Calculations on Ir2B (space group P63/mmc) with r²SCAN yield a resistivity times mean free path along worst axis of 8.76 ×10⁻¹⁶ Ω m².

With r²SCAN, we obtain for Ba2In4MgSn3 (space group P-4m2) a resistivity times mean free path along worst axis of 173 ×10⁻¹⁶ Ω m².

With r²SCAN, we obtain for Co2LaSi4Y (space group Pm) a resistivity times mean free path along worst axis of 32.8 ×10⁻¹⁶ Ω m² and a spin polarisation of current of 26 %.

With r²SCAN, we obtain for MoN2Y (space group Pnma) a resistivity times mean free path along worst axis of 86.9 ×10⁻¹⁶ Ω m².

With r²SCAN, we obtain for Hf3Pd4Zn4 (space group Immm) a resistivity times mean free path along worst axis of 33.1 ×10⁻¹⁶ Ω m².

Calculations on C3Ga3Ti2V4 (space group C2/c) with r²SCAN yield a resistivity times mean free path along worst axis of 40.0 ×10⁻¹⁶ Ω m².

With r²SCAN, we obtain for Mn3NiRh2As3 (space group Amm2) a resistivity times mean free path along worst axis of 55.7 ×10⁻¹⁶ Ω m².

With r2SCAN+rVV10, we obtain for CaLa2Te3 (space group Immm) a resistivity times mean free path along worst axis of 30.9 ×10⁻¹⁶ Ω m².

With r²SCAN, we obtain for In2SrZn (space group Cmcm) a resistivity times mean free path along worst axis of 34.5 ×10⁻¹⁶ Ω m².

Calculations on NiZr4 (space group C2/m) with r²SCAN yield a resistivity times mean free path along worst axis of 21.0 ×10⁻¹⁶ Ω m².

With r²SCAN, we obtain for Ba2InMg4Zn3 (space group P-4m2) a resistivity times mean free path along worst axis of 44.2 ×10⁻¹⁶ Ω m² and a spin polarisation of current of -3 %.

With r²SCAN, we obtain for Ir12Mg2P7 (space group P-6) a resistivity times mean free path along worst axis of 48.9 ×10⁻¹⁶ Ω m².

Calculations on Ca2BiO4 (space group Pbam) with r²SCAN yield a resistivity times mean free path along worst axis of 68.0 ×10⁻¹⁶ Ω m².

With r²SCAN, we obtain for B3MoSc (space group Cmcm) a resistivity times mean free path along worst axis of 29.7 ×10⁻¹⁶ Ω m².

Calculations on C14 Laves phase Fe2Ti (space group P63/mmc) with r²SCAN yield a resistivity times mean free path along worst axis of 21.5 ×10⁻¹⁶ Ω m² and a spin polarisation of current of 28 %.

Calculations on AgGa2Pd2Y (space group P-3m1) with r²SCAN yield a resistivity times mean free path along worst axis of 14.3 ×10⁻¹⁶ Ω m².

With r²SCAN, we obtain for Dy2Pd2Cd (space group P4/mbm) a resistivity times mean free path along worst axis of 16.4 ×10⁻¹⁶ Ω m².

Calculations on Cu2GaSc8 (space group C2/m) with r²SCAN yield a resistivity times mean free path along worst axis of 57.2 ×10⁻¹⁶ Ω m².

Calculations on Au2RhTa (space group I-4m2) with r²SCAN yield a resistivity times mean free path along worst axis of 38.7 ×10⁻¹⁶ Ω m².

Calculations on CuY3Zn3 (space group C2/m) with r²SCAN yield a resistivity times mean free path along worst axis of 37.1 ×10⁻¹⁶ Ω m².

With r²SCAN, we obtain for Ag4AlZn4 (space group I4/mmm) a resistivity times mean free path along worst axis of 13.2 ×10⁻¹⁶ Ω m².

With r²SCAN, we obtain for Sn7Zr10 (space group P-31m) a resistivity times mean free path along worst axis of 49.1 ×10⁻¹⁶ Ω m².

With r²SCAN, we obtain for Ni3Rh3Zn (space group R-3) a resistivity times mean free path along worst axis of 14.9 ×10⁻¹⁶ Ω m² and a spin polarisation of current of 46 %.

Calculations on Pt2Zn3Zr (space group P6/mmm) with r²SCAN yield a resistivity times mean free path along worst axis of 20.6 ×10⁻¹⁶ Ω m².